{"compound": "Cs2Rb2BeAs2", "space_group": "R-3m, rhombohedral", "method": "WC", "formation enthalpy [eV atom⁻¹]": -0.40}
{"compound": "Tl2HSBr", "space_group": "P2_1/m, monoclinic", "system": "-1% uniaxial strain along [100]", "method": "RS-DDH", "calculated band gap [eV]": 2.68}
{"compound": "Li3MgSc4Pt4", "space_group": "P-1, triclinic", "method": "DFT-PBEsol", "isotropic aggregate VP [km s⁻¹]": 4.213, "polycrystalline transverse sound velocity [km s⁻¹]": 2.073, "θD from the mean sound velocity [K]": 269.3}
{"compound": "FeGeF6", "space_group": "R-3", "method": "DFT-r2SCAN", "remark": "doubtful: the run may have ended in a false, metastable or unconverged electronic or spin state", "lowest optical phonon frequency at Γ (imaginary shown as negative) [1/cm]": -582.5}
{"compound": "RbTlO2", "space_group": "R-3m, rhombohedral", "method": "PET-OMAD-S (machine-learned potential)", "bulk modulus K [GPa]": 79}
{"compound": "Ba2Au3Si", "space_group": "Pmm2, orthorhombic", "method": "DFT-r2SCAN", "formation enthalpy [eV atom⁻¹]": -0.72}
{"compound": "Au2AgZn", "space_group": "P4/mmm, tetragonal", "system": "at 8 GPa", "method": "DFT-r2SCAN", "mean atomic volume [Å3/atom]": 15.6}
{"compound": "HfCuGe", "space_group": "P63/mmc", "method": "HISS", "calculated band gap [eV]": 0.00}
{"compound": "CoBa2I6", "space_group": "C2/m", "method": "PBEsol+DMFT", "calculated band gap [eV]": 3.71}
{"compound": "ordered Ga2SeTe1.5S0.5", "space_group": "P1, triclinic", "method": "PET-OMat-S (machine-learned potential)", "mean atomic volume [Å3/atom]": 29.4}
{"compound": "Rb2HgSiSe4", "space_group": "I-42m, tetragonal", "method": "r²SCAN+SOC", "remark": "doubtful", "electron effective mass m* [m_0]": 0.35}
{"compound": "Ga2Al2N3As", "space_group": "Cmm2, orthorhombic", "method": "PET-OMAD-S (machine-learned potential)", "modulus of rigidity (Hill average) [GPa]": 77.59, "modulus of elasticity (Hill average) [GPa]": 196.5, "Poisson's ratio (Voigt–Reuss–Hill average)": 0.266, "estimated Vickers hardness (empirical correlation) [GPa]": 11.72, "isotropic aggregate VP [km s⁻¹]": 7.126, "polycrystalline transverse sound velocity [km s⁻¹]": 4.023}
{"compound": "Al3BN3P", "space_group": "P3m1, trigonal", "method": "DFT-r2SCAN", "mean atomic volume [Å3/atom]": 10.9}
{"compound": "Pt4Cu", "space_group": "I4/mmm, tetragonal", "method": "DFT-r2SCAN", "remark": "without LO-TO splitting", "top zone-centre optical mode [1/cm]": 226}
{"compound": "GaBP2", "space_group": "P-4m2, tetragonal", "system": "at 4 GPa", "method": "PBEsol on HSE06 bands+SOC", "remark": "doubtful", "electron mobility perpendicular to the c axis at 300 K [cm²/(V s)]": 1142, "hole mobility along the c axis at 300 K [cm²/(V s)]": 974.3}
{"compound": "ordered Cs2CaTe1.5S0.5", "space_group": "Cm, monoclinic", "system": "+3% shear strain between [001] and [010]", "method": "DFT-PBEsol", "ΔE vs. the undeformed cell [meV atom⁻¹]": 0.163, "shear stress τ [GPa]": 0.092}
{"compound": "V2MoS5Te", "space_group": "P3m1", "method": "rVV10", "ρ_calc [g/cm3]": 4.644, "average nearest-neighbor distance ⟨dNN⟩ [angstrom]": 2.438, "unit cell dimension a [angstrom]": 3.279, "lattice parameter c [angstrom]": 18.65, "⟨dNN⟩ (V site, 6-fold coordination) [angstrom]": 2.466}
{"compound": "Ca2HgNBi", "space_group": "P4/mmm", "method": "PET-OMAD-S (machine-learned potential)", "C44 [GPa]": 38.39, "Poisson's ratio (Voigt–Reuss–Hill average)": 0.302, "isotropic aggregate VP [km s⁻¹]": 3.551, "polycrystalline transverse sound velocity [km s⁻¹]": 1.892, "θD from the mean sound velocity [K]": 226.0}
{"compound": "CaAl2Se4", "space_group": "I-4, tetragonal", "method": "DFT-r2SCAN", "formation enthalpy [eV atom⁻¹]": -1.36}
{"compound": "ordered Mg0.5Cd0.25Hg0.25Se", "space_group": "Pm, monoclinic", "system": "+1% biaxial strain in the (100) plane", "method": "MACE-MPA-0 (machine-learned potential)", "ΔE vs. the undeformed cell [meV atom⁻¹]": 0.989, "mean in-plane normal stress in the tension-positive convention [GPa]": 0.519}
{"compound": "Ba2N2Br", "space_group": "C2/c", "system": "-0.8% uniaxial strain along [100]", "method": "r²SCAN+SOC", "average DOS within approximately ±0.2 eV of the Fermi level [states/eV per atom]": 0.452}
{"compound": "HfO2", "space_group": "Pca2_1, orthorhombic", "system": "at 2.5 GPa", "method": "DFT-r2SCAN", "lowest optical phonon frequency at Γ (imaginary shown as negative) [1/cm]": 127.5, "direction-averaged lattice contribution to the thermal conductivity at 300 K [W/(m·K)]": 13.24, "mean κ_lat of the monoisotopic crystal at T = 300 K [W/(m·K)]": 13.29, "experiment": "HfO2 (monoclinic, P21/c) at ambient pressure: thermal conductivity = 1.67 W/(m K) (311 K)"}
{"compound": "Mg6TeS4Se", "space_group": "Cm", "method": "DFT-HSE06", "calculated minimum direct band gap [eV]": 3.860}
{"compound": "Cu2GeS3", "space_group": "Imm2", "system": "+2.4% uniaxial strain along [001]", "method": "optB88-vdW", "average DOS within approximately ±0.2 eV of the Fermi level [states/eV per atom]": 0.078}